First-principles data

1. c-boron nitride, Asᵢ defect, defect charge of -1: DFT-HSE06 (remark: from a small supercell, whose images affect the defect strongly) on-site IFC of As (softest axis) 39.8 eV/Å², As self-force constant in the principal direction of intermediate stiffness 50.8 eV/Å², on-site IFC of As (stiffest axis) 53.6 eV/Å²